Computed values

At the LDA level, hexagonal LaYO3 with 4H stacking (at equilibrium lattice parameters) (remark: not checked against measurements; the 4H hexagonal cell is probably only metastable; the 4H hexagonal cell is partly reconstructed; the 4H hexagonal cell's phonons weren't tested) shows an E − E_perovskite of 449.0 meV per formula unit. According to r²SCAN+rVV10, 4H hexagonal LaLuO3 (stress-free) (remark: not checked against measurements; the 4H hexagonal cell is probably only metastable; the 4H hexagonal cell's phonons weren't tested) has an E − E_perovskite of 685.7 meV per formula unit. According to LDA, SrCeO3 (ilmenite type) (at equilibrium lattice parameters) (remark: not checked against measurements; the ilmenite-type cell's phonons weren't tested) has an E − E_perovskite of 159.0 meV per formula unit. At the PBEsol level, hexagonal SrTiO3 with 4H stacking (at equilibrium lattice parameters) (remark: not checked against measurements; the 4H hexagonal cell's phonons weren't tested) shows an E − E_perovskite of 413.5 meV per formula unit. According to HSE06 on r²SCAN+rVV10 geometries, SmAlO3 (ilmenite type) (at equilibrium lattice parameters) (remark: not checked against measurements; the ilmenite-type cell's phonons weren't tested) has an E − E_perovskite of 1143.2 meV per formula unit. According to r²SCAN+rVV10, hexagonal CaHfO3 with 4H stacking (at equilibrium lattice parameters) (remark: not checked against measurements; the 4H hexagonal cell's phonons weren't tested) has an E − E_perovskite of 635.7 meV per formula unit. At the LDA level, GdScO3 (ilmenite type) (at equilibrium lattice parameters) (remark: not checked against measurements; the ilmenite-type cell's phonons weren't tested) shows an E − E_perovskite of 407.5 meV per formula unit. At the HSE06 on r²SCAN+rVV10 geometries level, RbTaO3 (ilmenite type) (at equilibrium lattice parameters) (remark: not checked against measurements; the ilmenite-type cell's phonons weren't tested) shows an E − E_perovskite of -286.1 meV per formula unit.